Simulation summary

Co2AlSi (Fm-3m); DFT (r2SCAN); formation energy from the elements -0.5 eV atom⁻¹
β′-MoO3 (P21/c); DFT (PBEsol); formation energy from the elements -2.0 eV atom⁻¹; vs expt.: MoO3 (orthorhombic, Pnma): formation enthalpy = -745 kJ/mol (298 K)
Mn4FeNi5 (P4/mmm); DFT (PBEsol); formation energy from the elements 0.1 eV atom⁻¹
ZrHgS2 (R-3m); hybrid DFT (HSE06); formation energy from the elements -1.3 eV atom⁻¹
YPt2Al (R-3m); r²SCAN+D3(BJ)+SOC; formation energy from the elements -1.2 eV atom⁻¹
BaIr2Sn2 (P4/nmm); hybrid DFT (HSE06) (remark: doubtful: it includes the strain energy of another functional's geometry); formation energy from the elements -0.5 eV atom⁻¹
Ag4SiCO6 (Pm); SevenNet-0 (machine-learned potential); formation energy from the elements -1.1 eV atom⁻¹
LiHfZrN3 (C2/m); DFT (r2SCAN); formation energy from the elements -1.8 eV atom⁻¹
La2BiTe (I41/amd); DFT (r2SCAN); formation energy from the elements -1.6 eV atom⁻¹
AuAg5Zn6 (C2/m); PET-MAD-S 1.6 (machine-learned potential) (remark: doubtful); formation energy from the elements -0.1 eV atom⁻¹
Y4Ag (I4/mmm); DFT (r2SCAN); formation energy from the elements -0.1 eV atom⁻¹
K3Ag2AuAs2 (C2/m); PBEsol+D3; formation energy from the elements -0.3 eV atom⁻¹
Ba2CaMg3 (P4/mmm); MACE-MPA-0 (machine-learned potential); formation energy from the elements -0.1 eV atom⁻¹
YNi3AlTl (Imma); hybrid DFT (HSE06) (remark: doubtful: it includes the strain energy of another functional's geometry); formation energy from the elements -0.3 eV atom⁻¹
V4MoIr5 (P4/mmm); r²SCAN+SOC (remark: doubtful: it includes the strain energy of another functional's geometry); formation energy from the elements -0.5 eV atom⁻¹
Hf4Ni3P8 (P-4m2); hybrid DFT (HSE06); formation energy from the elements -1.0 eV atom⁻¹
V4Pd (Fmmm); r²SCAN+D3(BJ)-ATM; formation energy from the elements -0.1 eV atom⁻¹
Sb3As (R-3m); MACE-MPA-0 (machine-learned potential); formation energy from the elements 0.0 eV atom⁻¹
CdZn4S2Te3 (R3m); DFT (r2SCAN); formation energy from the elements -0.7 eV atom⁻¹
RbH2SeI (Pmma); SevenNet-0 (machine-learned potential); formation energy from the elements -0.6 eV atom⁻¹
ScPd6Ga2 (C2/m); hybrid DFT (HSE06) (remark: doubtful: it includes the strain energy of another functional's geometry); formation energy from the elements -0.8 eV atom⁻¹
InAl4As2Sb3 (Cm); PET-MAD-S 1.6+D3(BJ) (machine-learned potential); formation energy from the elements -0.3 eV atom⁻¹
InGe3 (I4/mmm); RPA@r²SCAN; formation energy from the elements 0.4 eV atom⁻¹
Ni2Co3Ru5 (Amm2); DFT (r2SCAN) (remark: doubtful: it includes the strain energy of another functional's geometry); formation energy from the elements 0.2 eV atom⁻¹